First-principles data

rev-vdW-DF2 predicts that the surface reaction Ir(CH2CHCH2)3_ads → Ir(CH2CHCH2)2_ads + CH2CHCH2_ads over Ir(100) has a Ir-C distance in the transition state (breaking bond) of 3.42 Å, a magnitude of the transition state's imaginary frequency (rigid slab) of 28 cm-1, a net Bader charge on the adsorbate in the transition state of 0.32 e and a zero-point correction to the forward barrier of -0.01 eV.